Computed values

YRuCu (Imma, orthorhombic), (001) in-plane biaxial strain of -1% | r2SCAN meta-GGA | volume: 16.8 Å³ per atom
Ti2Pd2Au2InAl (P-4m2, tetragonal) | HSE06 hybrid DFT | volume: 16.4 Å³ per atom